MgCdSe2 (I-42d) by DD-RSH-CAM → computed minimum direct band gap 2.951 eV
ordered AlTeCl0.5Br0.5 (Cm, monoclinic) by r²SCAN+rVV10+SOC → ΔE_f -1.02 eV atom⁻¹